{"formula": "hexagonal rhodium monotelluride (RhTe)", "sg": "P63/mmc", "xc": "DFT-r2SCAN", "magnetic moment [μB/atom]": 0.00}
{"formula": "Ti2ZnN", "sg": "Cmcm", "xc": "DFT-r2SCAN", "heat of formation [eV/atom]": -1.18}